According to DFT-r2SCAN, Au₂RbCsTe₂Se₄ [C2] (+0.5% uniaxial strain along [100]) has a longest distance from Rb to its first shell of neighbours of 3.993 Å and a mean transverse strain of -0.161 %.